First-principles data

Formula, Symmetry, Theory, Result
SiO2, Pm, r²SCAN, "maximum electromechanical coupling coefficient k_t² 0.6 %; largest d33 over all crystal orientations 2.3 pC/N; e33,max 0.11 C/m2; largest thin-film transverse piezoelectric coefficient e31,f 0.11 C/m2; maximum longitudinal piezoelectric voltage coefficient 66.9 mV m/N; maximum piezoelectric energy-harvesting FOM (e31,f)²/(ε_0ε_r) 0.4 GPa"
Na2SnGeI3Br3, P2_1/m, a symmetry test for piezoelectricity, "maximum electromechanical coupling coefficient k_t² 0.0 %; largest d33 over all crystal orientations 0.0 pC/N; magnitude of the longitudinal piezoelectric coefficient d33 along c 0.0 pC/N; e33,max 0.00 C/m2; largest thin-film transverse piezoelectric coefficient e31,f 0.00 C/m2; maximum longitudinal piezoelectric voltage coefficient 0.0 mV m/N"
Na4LiAgAl2F12, R3, r²SCAN, "maximum electromechanical coupling coefficient k_t² 19.6 %; largest d33 over all crystal orientations 25.8 pC/N; e33,max 1.44 C/m2; largest thin-film transverse piezoelectric coefficient e31,f 0.59 C/m2; maximum longitudinal piezoelectric voltage coefficient 164.2 mV m/N; maximum piezoelectric energy-harvesting FOM (e31,f)²/(ε_0ε_r) 2.3 GPa"
GdFeO3, R3c, "r²SCAN+U, with HSE06's ε∞", "maximum electromechanical coupling coefficient k_t² 29.6 %; maximum longitudinal piezoelectric voltage coefficient 80.4 mV m/N; maximum piezoelectric energy-harvesting FOM (e31,f)²/(ε_0ε_r) 5.3 GPa; k²_max (thickness-shear mode) 12.8 %"
BiGaO3, R3c, r²SCAN, "maximum electromechanical coupling coefficient k_t² 39.6 %; largest d33 over all crystal orientations 189.2 pC/N; e33,max 5.13 C/m2; largest thin-film transverse piezoelectric coefficient e31,f 9.04 C/m2; maximum longitudinal piezoelectric voltage coefficient 150.3 mV m/N; maximum piezoelectric energy-harvesting FOM (e31,f)²/(ε_0ε_r) 96.0 GPa"
YGaAlN3, Cc, r²SCAN, "maximum electromechanical coupling coefficient k_t² 8.8 %; largest d33 over all crystal orientations 11.5 pC/N; e33,max 1.94 C/m2; largest thin-film transverse piezoelectric coefficient e31,f 1.68 C/m2; maximum longitudinal piezoelectric voltage coefficient 65.6 mV m/N; maximum piezoelectric energy-harvesting FOM (e31,f)²/(ε_0ε_r) 17.9 GPa"
AlTi3Si3O12N, R3, r²SCAN, "maximum electromechanical coupling coefficient k_t² 0.6 %; largest d33 over all crystal orientations 1.9 pC/N; e33,max 0.47 C/m2; largest thin-film transverse piezoelectric coefficient e31,f 0.46 C/m2; maximum longitudinal piezoelectric voltage coefficient 17.5 mV m/N; maximum piezoelectric energy-harvesting FOM (e31,f)²/(ε_0ε_r) 1.2 GPa"
wurtzite LiF, -, r²SCAN, "maximum electromechanical coupling coefficient k_t² 24.9 %; largest d33 over all crystal orientations 31.1 pC/N; e33,max 0.98 C/m2; largest thin-film transverse piezoelectric coefficient e31,f 1.04 C/m2; maximum longitudinal piezoelectric voltage coefficient 376.7 mV m/N; maximum piezoelectric energy-harvesting FOM (e31,f)²/(ε_0ε_r) 19.7 GPa"
Al2Ti3Si2O13, P31m, r²SCAN, "maximum electromechanical coupling coefficient k_t² 2.0 %; largest d33 over all crystal orientations 5.0 pC/N; e33,max 0.83 C/m2; largest thin-film transverse piezoelectric coefficient e31,f 0.76 C/m2; maximum longitudinal piezoelectric voltage coefficient 38.9 mV m/N; maximum piezoelectric energy-harvesting FOM (e31,f)²/(ε_0ε_r) 3.9 GPa"
ferroelectric LiNbO3, R3c, r²SCAN, "maximum electromechanical coupling coefficient k_t² 28.5 %; largest d33 over all crystal orientations 42.5 pC/N; e33,max 4.76 C/m2; largest thin-film transverse piezoelectric coefficient e31,f 4.56 C/m2; maximum longitudinal piezoelectric voltage coefficient 75.5 mV m/N; maximum piezoelectric energy-harvesting FOM (e31,f)²/(ε_0ε_r) 48.4 GPa"
VO2F, Cc, r²SCAN, "maximum electromechanical coupling coefficient k_t² 59.3 %; e33,max 2.97 C/m2; largest thin-film transverse piezoelectric coefficient e31,f 7.64 C/m2; maximum longitudinal piezoelectric voltage coefficient 250.4 mV m/N; maximum piezoelectric energy-harvesting FOM (e31,f)²/(ε_0ε_r) 80.8 GPa; dh 16.2 pC/N"
K2Mg3Te4, C222, r²SCAN+rVV10, "maximum electromechanical coupling coefficient k_t² 0.3 %; e33,max 0.09 C/m2; largest thin-film transverse piezoelectric coefficient e31,f 0.15 C/m2; maximum piezoelectric energy-harvesting FOM (e31,f)²/(ε_0ε_r) 0.3 GPa; dh 0.0 pC/N"
KCuMgSiS4, Pc, r²SCAN, "maximum electromechanical coupling coefficient k_t² 2.9 %; e33,max 0.41 C/m2; largest thin-film transverse piezoelectric coefficient e31,f 0.83 C/m2; maximum longitudinal piezoelectric voltage coefficient 344.4 mV m/N; maximum piezoelectric energy-harvesting FOM (e31,f)²/(ε_0ε_r) 8.9 GPa; dh 2.4 pC/N"
RbBePO4, Pna2_1, r²SCAN, "maximum electromechanical coupling coefficient k_t² 0.8 %; largest d33 over all crystal orientations 3.6 pC/N; e33,max 0.22 C/m2; largest thin-film transverse piezoelectric coefficient e31,f 0.33 C/m2; maximum longitudinal piezoelectric voltage coefficient 64.4 mV m/N; maximum piezoelectric energy-harvesting FOM (e31,f)²/(ε_0ε_r) 2.0 GPa"
Ba2WO5, P4mm, r²SCAN, "maximum electromechanical coupling coefficient k_t² 35.2 %; largest d33 over all crystal orientations 26.8 pC/N; e33,max 4.01 C/m2; largest thin-film transverse piezoelectric coefficient e31,f 0.46 C/m2; maximum longitudinal piezoelectric voltage coefficient 102.7 mV m/N; maximum piezoelectric energy-harvesting FOM (e31,f)²/(ε_0ε_r) 0.7 GPa"
AlO(OH), R3m, r²SCAN, "maximum electromechanical coupling coefficient k_t² 44.1 %; largest d33 over all crystal orientations 15.0 pC/N; e33,max 3.56 C/m2; largest thin-film transverse piezoelectric coefficient e31,f 0.68 C/m2; maximum longitudinal piezoelectric voltage coefficient 121.6 mV m/N; maximum piezoelectric energy-harvesting FOM (e31,f)²/(ε_0ε_r) 6.0 GPa"
ZnO, -, r²SCAN, "maximum electromechanical coupling coefficient k_t² 8.0 %; largest d33 over all crystal orientations 11.9 pC/N; e33,max 1.28 C/m2; largest thin-film transverse piezoelectric coefficient e31,f 1.31 C/m2; maximum longitudinal piezoelectric voltage coefficient 109.5 mV m/N; maximum piezoelectric energy-harvesting FOM (e31,f)²/(ε_0ε_r) 18.4 GPa"
NaZnAlS3, Cc, r²SCAN, "maximum electromechanical coupling coefficient k_t² 4.7 %; largest d33 over all crystal orientations 10.2 pC/N; e33,max 0.53 C/m2; largest thin-film transverse piezoelectric coefficient e31,f 0.47 C/m2; maximum longitudinal piezoelectric voltage coefficient 132.6 mV m/N; maximum piezoelectric energy-harvesting FOM (e31,f)²/(ε_0ε_r) 3.0 GPa"